Calculated properties

## a-Pb0.46Bi0.39W0.15O1.49
r2SCAN+rVV10 results
remark: a learned potential made the glass; this method failed its lab check; its conductivities tend to be low
Allen–Feldman κ at 600 K: 0.409 W/(m K)

## amorphous Si39Sb19Se31Te11
r2SCAN+rVV10 results
remark: a learned potential made the glass; this method failed its lab check; its conductivities tend to be low
Allen–Feldman κ at 100 K: 0.134 W/(m K)
Allen–Feldman κ at 150 K: 0.145 W/(m K)
Allen–Feldman κ at 200 K: 0.150 W/(m K)
Allen–Feldman κ at 250 K: 0.153 W/(m K)
Allen–Feldman κ at 400 K: 0.157 W/(m K)
Allen–Feldman κ at 500 K: 0.158 W/(m K)

## amorphous Ge16S84
r2SCAN+rVV10 results
remark: a learned potential made the glass; this method failed its lab check; its conductivities tend to be low
Allen–Feldman κ at 600 K: 0.164 W/(m K)

## a-Zr0.54Hf0.27Al0.19O1.91
r2SCAN+rVV10 results
remark: a learned potential made the glass; this method failed its lab check; its conductivities tend to be low
Allen–Feldman κ at 600 K: 1.13 W/(m K)

## amorphous Ta94Ga6 oxide
r2SCAN+rVV10 results
remark: a learned potential made the glass; this method failed its lab check; its conductivities tend to be low
Allen–Feldman κ at 100 K: 0.352 W/(m K)
Allen–Feldman κ at 150 K: 0.467 W/(m K)
Allen–Feldman κ at 200 K: 0.548 W/(m K)
Allen–Feldman κ at 250 K: 0.607 W/(m K)
Allen–Feldman κ at 400 K: 0.709 W/(m K)
Allen–Feldman κ at 500 K: 0.744 W/(m K)

## a-Se0.7Ge0.21P0.09
r2SCAN+rVV10 results
remark: a learned potential made the glass; this method failed its lab check; its conductivities tend to be low
Allen–Feldman κ at 100 K: 0.125 W/(m K)
Allen–Feldman κ at 150 K: 0.133 W/(m K)
Allen–Feldman κ at 200 K: 0.137 W/(m K)
Allen–Feldman κ at 250 K: 0.139 W/(m K)
Allen–Feldman κ at 400 K: 0.142 W/(m K)
Allen–Feldman κ at 500 K: 0.143 W/(m K)

## amorphous Zr85La15 oxynitride with 30% N
r2SCAN+rVV10 results
remark: a learned potential made the glass; this method failed its lab check; its conductivities tend to be low
Allen–Feldman κ at 600 K: 1.05 W/(m K)

## a-PbO-Bi2O3-Al2O3-SiO2 (molar ratio 54.8:18.3:9.1:17.8)
r2SCAN+rVV10 results
remark: a learned potential made the glass; this method failed its lab check; its conductivities tend to be low
Allen–Feldman κ at 600 K: 0.439 W/(m K)

## a-Se0.68As0.27Ge0.05
r2SCAN+rVV10 results
remark: a learned potential made the glass; this method failed its lab check; its conductivities tend to be low
Allen–Feldman κ at 100 K: 0.125 W/(m K)
Allen–Feldman κ at 150 K: 0.133 W/(m K)
Allen–Feldman κ at 200 K: 0.136 W/(m K)
Allen–Feldman κ at 250 K: 0.138 W/(m K)
Allen–Feldman κ at 400 K: 0.140 W/(m K)
Allen–Feldman κ at 500 K: 0.140 W/(m K)

## a-Hf0.55Si0.45O2
r2SCAN+rVV10 results
remark: a learned potential made the glass; this method failed its lab check; its conductivities tend to be low
Allen–Feldman κ at 100 K: 0.313 W/(m K)
Allen–Feldman κ at 150 K: 0.421 W/(m K)
Allen–Feldman κ at 200 K: 0.501 W/(m K)
Allen–Feldman κ at 250 K: 0.560 W/(m K)
Allen–Feldman κ at 400 K: 0.666 W/(m K)
Allen–Feldman κ at 500 K: 0.704 W/(m K)

## a-InSnGaOx (In:Sn:Ga = 53:34:13)
r2SCAN+rVV10 results
remark: a learned potential made the glass; this method failed its lab check; its conductivities tend to be low
Allen–Feldman κ at 100 K: 0.433 W/(m K)
Allen–Feldman κ at 150 K: 0.571 W/(m K)
Allen–Feldman κ at 200 K: 0.668 W/(m K)
Allen–Feldman κ at 250 K: 0.736 W/(m K)
Allen–Feldman κ at 400 K: 0.841 W/(m K)
Allen–Feldman κ at 500 K: 0.872 W/(m K)

## a-Te0.78As0.22
r2SCAN+rVV10 results
remark: a learned potential made the glass; this method failed its lab check; its conductivities tend to be low
Allen–Feldman κ at 100 K: 0.124 W/(m K)
Allen–Feldman κ at 150 K: 0.128 W/(m K)
Allen–Feldman κ at 200 K: 0.129 W/(m K)
Allen–Feldman κ at 250 K: 0.130 W/(m K)
Allen–Feldman κ at 400 K: 0.131 W/(m K)
Allen–Feldman κ at 500 K: 0.131 W/(m K)

## a-As0.4Se0.35Ge0.25
r2SCAN+rVV10 results
remark: a learned potential made the glass; this method failed its lab check; its conductivities tend to be low
Allen–Feldman κ at 600 K: 0.177 W/(m K)

## a-Si0.5Al0.21La0.17Sr0.12O1.69
r2SCAN+rVV10 results
remark: a learned potential made the glass; this method failed its lab check; its conductivities tend to be low
Allen–Feldman κ at 600 K: 0.865 W/(m K)

## amorphous aluminum silicon oxynitride (Si/(Al+Si) = 0.49, N/(N+O) = 0.22)
r2SCAN+rVV10 results
remark: a learned potential made the glass; this method failed its lab check; its conductivities tend to be low
Allen–Feldman κ at 600 K: 1.47 W/(m K)

## a-Al0.73Ge0.27O1.64
r2SCAN+rVV10 results
remark: a learned potential made the glass; this method failed its lab check; its conductivities tend to be low
Allen–Feldman κ at 600 K: 1.44 W/(m K)

## a-Te0.59Ge0.36Sn0.05
r2SCAN+rVV10 results
remark: a learned potential made the glass; this method failed its lab check; its conductivities tend to be low
Allen–Feldman κ at 600 K: 0.160 W/(m K)

## a-S0.58Si0.26Ag0.16
r2SCAN+rVV10 results
remark: a learned potential made the glass; this method failed its lab check; its conductivities tend to be low
Allen–Feldman κ at 100 K: 0.202 W/(m K)
Allen–Feldman κ at 150 K: 0.238 W/(m K)
Allen–Feldman κ at 200 K: 0.259 W/(m K)
Allen–Feldman κ at 250 K: 0.273 W/(m K)
Allen–Feldman κ at 400 K: 0.291 W/(m K)
Allen–Feldman κ at 500 K: 0.297 W/(m K)

## amorphous SiO₂-Al₂O₃-La₂O₃-B₂O₃ (molar ratio 70.1:14.9:11.7:3.2)
r2SCAN+rVV10 results
remark: a learned potential made the glass; this method failed its lab check; its conductivities tend to be low
Allen–Feldman κ at 100 K: 0.381 W/(m K)
Allen–Feldman κ at 150 K: 0.523 W/(m K)
Allen–Feldman κ at 200 K: 0.623 W/(m K)
Allen–Feldman κ at 250 K: 0.695 W/(m K)
Allen–Feldman κ at 400 K: 0.823 W/(m K)
Allen–Feldman κ at 500 K: 0.868 W/(m K)

## a-In0.57Ga0.33Al0.1O1.5
r2SCAN+rVV10 results
remark: a learned potential made the glass; this method failed its lab check; its conductivities tend to be low
Allen–Feldman κ at 100 K: 0.435 W/(m K)
Allen–Feldman κ at 150 K: 0.574 W/(m K)
Allen–Feldman κ at 200 K: 0.670 W/(m K)
Allen–Feldman κ at 250 K: 0.736 W/(m K)
Allen–Feldman κ at 400 K: 0.840 W/(m K)
Allen–Feldman κ at 500 K: 0.872 W/(m K)

## a-Se0.52Sb0.4Ge0.08
r2SCAN+rVV10 results
remark: a learned potential made the glass; this method failed its lab check; its conductivities tend to be low
Allen–Feldman κ at 100 K: 0.141 W/(m K)
Allen–Feldman κ at 150 K: 0.149 W/(m K)
Allen–Feldman κ at 200 K: 0.152 W/(m K)
Allen–Feldman κ at 250 K: 0.154 W/(m K)
Allen–Feldman κ at 400 K: 0.156 W/(m K)
Allen–Feldman κ at 500 K: 0.156 W/(m K)

## a-Zn0.75Hf0.25O1.25
r2SCAN+rVV10 results
remark: a learned potential made the glass; this method failed its lab check; its conductivities tend to be low
Allen–Feldman κ at 600 K: 0.883 W/(m K)

## a-Si0.61Li0.25B0.14O1.55
r2SCAN+rVV10 results
remark: a learned potential made the glass; this method failed its lab check; its conductivities tend to be low
Allen–Feldman κ at 600 K: 1.11 W/(m K)

## amorphous silicon aluminum oxynitride (Al/(Si+Al) = 0.44, N/(N+O) = 0.09)
r2SCAN+rVV10 results
remark: a learned potential made the glass; this method failed its lab check; its conductivities tend to be low
Allen–Feldman κ at 600 K: 1.28 W/(m K)